Computed values

Within HSE06, tetragonal Ni₃Sb (I4/mmm, No. 139) is found to have a K0 of 187 GPa.